Computed values

PtLaAsO6 (P312, No. 149) was studied in DFT (PBEsol), where its elastic stiffness coefficient c13 equals 109.9 GPa, its elastic stiffness coefficient c33 equals 193.7 GPa, its elastic stiffness coefficient c44 equals 60.97 GPa, its Poisson's ratio (Voigt–Reuss–Hill average) equals 0.343, its longitudinal acoustic velocity (polycrystalline average) equals 5.729 km s⁻¹ and its transverse sound velocity v_t of the polycrystalline aggregate equals 2.800 km s⁻¹.